At the DFT (PBEsol) level, cubic VRhSb (F4̄3m) (at 2.5 GPa) shows an atomic volume of 17.7 Å^3/atom.

At the DFT (PBEsol) level, cubic NaAgTe (F4̄3m) shows an atomic volume of 26.2 Å^3/atom.